We ran r2SCAN meta-GGA on TiBe4N4 (space group C2/c, no. 15) and found that its net magnetization is 0.0 μB per atom.

When BeZrN2 (space group P3m1) is calculated with HSEsol, the net magnetization is 0.0 μB per atom.

When K2Rb2OCl2 (space group I4/mmm, no. 139) is calculated with r2SCAN+rVV10, the net magnetization is 0.0 μB per atom.

We ran HSE06 hybrid DFT on Cu7HfMo3O20C (space group P1, no. 1) and found that its net magnetization is 0.2 μB per atom.

We ran HSE06+D3 on K7AsS2 (space group P63/mmc) and found that its net magnetization is 0.0 μB per atom.

We ran HSE06 hybrid DFT on CaAg2SiO4 (space group P213) and found that its net magnetization is 0.0 μB per atom.

When TiB3O6 (space group P6_3cm, no. 185) is calculated with r2SCAN meta-GGA, the net magnetization is 0.0 μB per atom.

When Sn7Al5Ti18N9 (space group Cm, no. 8) is calculated with DFT (PBEsol), the net magnetization is 0.0 μB per atom.

When Nb7Sb (space group I4/mmm, no. 139) is calculated with r2SCAN meta-GGA, the net magnetization is 0.0 μB per atom.

We ran r2SCAN meta-GGA on Sn7Ge3O20 (space group Cmmm, no. 65) and found that its net magnetization is 0.0 μB per atom.

We ran HSE06 hybrid DFT on PtZn6O8 (space group Pnnm, no. 58) and found that its net magnetization is 0.0 μB per atom.

When Ir2BeSi (space group Fm-3m) is calculated with BEEF-vdW, the net magnetization is 0.0 μB per atom.